DFT results

HSE06 on r2SCAN+rVV10 geometries gives a 180° ferroelectric domain wall lying in the (11$\bar{2}$0) plane of wurtzite InN (the armchair inversion boundary, at -4% biaxial strain across the polar axis) (remark: not checked against measurements; small changes of the gap are unreliable) a theoretical band gap (of a single domain, on the supercell's k-mesh) of 0.66 eV, a theoretical band gap (with the walls, on the supercell's k-mesh) of 0.75 eV, a valence band edge relative to a single domain's of 0.00 eV and a conduction band edge relative to a single domain's of 0.08 eV. optB88-vdW//r2SCAN+rVV10 gives the reaction HfCp(NMe2)3 → C11H22HfN3* + H* (by C-H scission; HfCp(NMe2)3 = (cyclopentadienyl)tris(dimethylamido)hafnium) at a full inhibitor layer of butanal (bound by butanal → C4H7O* + ½ H2; 3.8 per nm²) on clean (0001) surface of ruthenium (1.57 nm² cell) (remark: not checked against measurements; an unconfirmed saddle) a transition-state energy (relative to the separated reactants) of 0.21 eV, an activation barrier (from the adsorbed state) of 1.17 eV and a shift of the transition-state energy by the inhibitor (inhibited less uninhibited surface, each at its best site) of 2.38 eV.